* trigonal Ra$_2$SrSe$_3$ in #164, interstitial hydrogen (H$_{\mathrm{i}}$), in the growth that favours it most: r2SCAN+rVV10 with HSE06 band edges defect formation energy of the +1 charge state for E$_F$ at the valence band edge 0.19 eV, defect formation energy of the -1 charge state for E$_F$ at the valence band edge 3.42 eV
* Mg2Al2S5 in P-3m1, Si on Al's site, in the growth that favours it most: r2SCAN+rVV10 with HSE06 band edges defect formation energy of the +1 charge state for E$_F$ at the valence band edge -0.23 eV, defect formation energy of the 0 charge state for E$_F$ at the valence band edge 1.77 eV, defect formation energy of the -1 charge state for E$_F$ at the valence band edge 3.39 eV
* monoclinic palladium(II) selenite (PdSeO$_3$) in #11, palladium self-interstitial (Pd$_{\mathrm{i}}$), in equilibrium with the phases into which the crystal would decompose: r2SCAN+rVV10 with HSE06 band edges defect formation energy of the +2 charge state for E$_F$ at the valence band edge 0.58 eV, defect formation energy of the +1 charge state for E$_F$ at the valence band edge 0.62 eV, defect formation energy of the 0 charge state for E$_F$ at the valence band edge 1.77 eV, defect formation energy of the -1 charge state for E$_F$ at the valence band edge 4.23 eV
* tetragonal Ga$_2$TeSe$_4$ in #87, antimony on the selenium site (Sb$_{\mathrm{Se}}$), in the growth that favours it most: r2SCAN+rVV10 with HSE06 band edges formation energy with the Fermi level at midgap 1.72 eV
* orthorhombic zirconium ruthenium phosphide (ZrRuP) in #62, (210) surface, top layer P, then Zr: r2SCAN meta-GGA scalar surface stress ½ Tr f (positive if tensile) 1.8 N/m
* monoclinic Y$_5$ScN$_6$ in #12, zirconium on the yttrium site (Zr$_{\mathrm{Y}}$), site 4g at 0 0.34 0: DD-RSH-CAM (1+/0) charge transition level above the VBM 1.07 eV, (1+/0) charge transition level below the CBM 0.00 eV
* monoclinic hafnium dioxide in #14, tin–aluminum complex (Sn$_{\mathrm{Hf}}$–Al$_{\mathrm{Hf}}$): HSE06 hybrid DFT binding energy of the complex for Al$_{\mathrm{Hf}}^{×}$ + Sn$_{\mathrm{Hf}}^{×}$ ⇌ (Al$_{\mathrm{Hf}}$-Sn$_{\mathrm{Hf}}$)$^{×}$ (positive if bound) 0.07 eV, binding energy of the complex for Al$_{\mathrm{Hf}}$′ + Sn$_{\mathrm{Hf}}^{×}$ ⇌ (Al$_{\mathrm{Hf}}$-Sn$_{\mathrm{Hf}}$)′ (positive if bound) 0.09 eV, binding energy of the complex for Al$_{\mathrm{Hf}}$′ + Sn$_{\mathrm{Hf}}$′′ ⇌ (Al$_{\mathrm{Hf}}$-Sn$_{\mathrm{Hf}}$)′′′ (positive if bound) 0.23 eV
* Ba4PdAs in P2/m: r2SCAN+rVV10 E$_{exf}$ 34.6 meV/Å^2, exfoliation energy per atom 218 meV/atom, Fermi-level DOS of the isolated layer 1.00 per eV per atom, monolayer work function 2.68 eV, monolayer thickness between outermost atomic centers 3.37 Å
* hexagonal BaGeSi$_3$O$_9$ in #188, aluminum on the silicon site (Al$_{\mathrm{Si}}$): r2SCAN with HSE06 band edges (remark: further charges may be stable) (0/1-) charge transition level above the VBM 1.92 eV, (0/1-) charge transition level below the CBM 4.08 eV
* AlSb2S4Br in C2/m: r2SCAN+rVV10 cell volume per atom 23.0 A^3/atom
* 3C-carborundum in #216, silicon-on-carbon antisite (Si$_{\mathrm{C}}$), in the growth that favours it most: r2SCAN with HSE06 band edges formation energy with the Fermi level at midgap 3.71 eV
* monoclinic ScHf$_3$Se$_8$ in #12: r2SCAN+rVV10 theoretical band-gap energy 0.00 eV
* tetragonal VPd$_6$Cu in #123, neutral vacancy on the vanadium sublattice (v$_{\mathrm{V}}$), V-rich: r2SCAN meta-GGA formation energy of the unrelaxed defect 2.58 eV, change in net magnetic moment 1.3 Bohr magnetons
* monoclinic NaY(PO$_4$)F in #12, vacancy on the oxygen sublattice (V$_{\mathrm{O}}$), site 4i at 0.24 0 0.99: HSE06 hybrid DFT (2+/0) charge transition level above the VBM 3.36 eV, (2+/0) charge transition level below the CBM 4.16 eV, (0/2-) charge transition level above the VBM 6.79 eV, (0/2-) charge transition level below the CBM 0.73 eV
* cubic Ti$_4$C$_3$N in #221: r2SCAN meta-GGA formation energy from the elements -1.26 eV/atom
* orthorhombic tungstic oxide (WO$_3$) in #19, (001) surface, top layer O, then WO$_2$: r2SCAN meta-GGA filled surface-state position with respect to the VB maximum 0.19 eV, depth of empty surface states below the conduction band minimum 0.71 eV, scalar surface stress ½ Tr f (positive if tensile) 1.4 N/m
* cubic dicopper oxide (Cu$_2$O) in #224, sodium–magnesium complex (Na$_{\mathrm{Cu}}$–Mg$_{\mathrm{Cu}}$): r2SCAN meta-GGA (remark: the host may rearrange around Mg_Cu–Na_Cu(-1)) (1+/1-) charge transition level above the VBM 0.62 eV
* trigonal La$_2$TeS$_2$(10$\bar{1}$0) slab in #164, top layer a half layer of Te, then LaS, from the bulk band edges: HSE06 hybrid DFT ionization energy 5.86 eV
* anti-Th3P4-type Y$_4$Sb$_3$(211) slab, top layer a half layer of Y, then Y and Sb: r2SCAN+rVV10 avg. surface energy γ$_s$ 1.17 J/m^2, average isotropic surface stress (positive = tensile) 0.5 N/m
* CaAl3.6Ga0.4O7 in C2/c, random alloy: r2SCAN meta-GGA E$_{mix}$ 1.3 meV/atom, ΔH$_{mix}$/[x(1 − x)] 0.043 eV per shared site, crystal density 3.06 g/cm3, volume in excess of the Vegard's law prediction 0.0 %
* Cu4HfTe4 in I-42m, (112) surface, ending in Hf over Te, from the bulk band edges: r2SCAN+rVV10 conduction band minimum below the vacuum level 2.47 eV
* Bi2MgO4 in C2/m, Al on Mg's site, in the growth that favours it most: r2SCAN with HSE06 band edges (remark: further charges may be stable) defect formation energy of the +1 charge state for E$_F$ at the valence band edge -1.50 eV, defect formation energy of the -1 charge state for E$_F$ at the valence band edge 4.91 eV
* post-titanite CaGe$_2$O$_5$, vacancy on the oxygen sublattice (V$_{\mathrm{O}}$), site 4f at 0 0.5 0.29: HSE06 hybrid DFT (remark: further charges may be stable) (2+/0) charge transition level above the VBM 3.71 eV, (2+/0) charge transition level below the CBM 1.17 eV
* Sr2TmReO6 in Fm-3m, (311) surface, ending in O (out of SrO2) over Re: r2SCAN meta-GGA work function 3.36 eV
* monoclinic AlSbSe$_4$ in #12: r2SCAN+rVV10 monolayer work function 6.19 eV, monolayer thickness between outermost atomic centers 3.15 Å, centre-to-centre layer separation in the crystal 6.19 Å, distance of closest approach between atoms of different layers 3.71 Å
* Li2PoBr6 in P-31m: r2SCAN+rVV10 E_above_hull 0.0 meV/atom, cohesive energy 2.70 eV/atom, crystal density 4.63 g/cm3, ΔH$_f$ (incl. SOC) -1.032 eV/atom
* monoclinic yttrium monosilicide (YSi) in #11, (0110) surface, top layer Si, then Y: r2SCAN meta-GGA surface energy 1.16 J/m^2
* rhombohedral lead zirconate titanate 50/50 (Pb$_2$ZrTiO$_6$) in #160, vacancy on the oxygen sublattice (V$_{\mathrm{O}}$), site 9b at 0.17 0.83 0.29, in the growth that favours it most: r2SCAN with HSE06 band edges (remark: further charges may be stable) defect formation energy of the +2 charge state for E$_F$ at the valence band edge -2.89 eV, defect formation energy of the +1 charge state for E$_F$ at the valence band edge 0.07 eV, defect formation energy of the 0 charge state for E$_F$ at the valence band edge 2.75 eV
* molybdenite (molybdenum(IV) sulfide) in #194, titanium–nitrogen complex (Ti$_{\mathrm{Mo}}$–N$_{\mathrm{S}}$): r2SCAN meta-GGA (remark: N_S–Ti_Mo(-3) may not be converged; at or just beyond a band edge in HSE06) (2-/3-) charge transition level above the VBM 1.14 eV
* orthorhombic Ca$_2$ZnAsP in #36, neutral vacancy on the phosphorus sublattice (V$_{\mathrm{P}}$), P-rich: r2SCAN meta-GGA defect formation energy 3.44 eV
* triclinic calcium magnesium diphosphate (CaMgP$_2$O$_7$) in #2, aluminum on the magnesium site (Al$_{\mathrm{Mg}}$): HSE06 hybrid DFT (remark: further charges may be stable) (1+/1-) charge transition level above the VBM 6.32 eV, (1+/1-) charge transition level below the CBM 0.90 eV
* orthorhombic MgSn$_2$O$_3$ in #62, vacancy on the oxygen sublattice (V$_{\mathrm{O}}$), site 4c at 0.09 0.25 0.05, in the growth that favours it most: r2SCAN with HSE06 band edges (remark: further charges may be stable) defect formation energy of the +2 charge state for E$_F$ at the valence band edge 0.87 eV, defect formation energy of the +1 charge state for E$_F$ at the valence band edge 1.18 eV, defect formation energy of the 0 charge state for E$_F$ at the valence band edge 1.74 eV